Co on Mg's site in MgGeTeO6 (P-31c) was studied in r2SCAN with HSE06 band edges, where its number of unpaired electrons per defect of charge +3 equals 2.

SrAg(SO$_{4}$)$_{2}$ (#2) was studied in r2SCAN, where its one-dimensional rms displacement of Ag atoms at 0 K equals 0.040 Å, its one-dimensional rms displacement of Sr atoms at 0 K equals 0.047 Å, its one-dimensional rms displacement of S atoms at 0 K equals 0.044 Å and its one-dimensional rms displacement of O atoms at 0 K equals 0.064 Å.

Within r2SCAN+rVV10, K$_{8}$Br$_{4}$Cl$_{3}$ (#12) is found to have a convex hull distance ΔE$_{hull}$ of 34 meV atom⁻¹, a cohesive energy E$_{c}$ of 3.09 eV per atom and a ρ$_{calc}$ of 2.31 g/cm3.

V$_{2}$RuIr (#11) was studied in r2SCAN, where its EFG asymmetry parameter η at the Ru site equals 0.54, its principal component of the electric field gradient at the iridium site equals -6.65 ×10²¹ V/m² and its EFG asymmetry parameter η at the Ir site equals 0.05.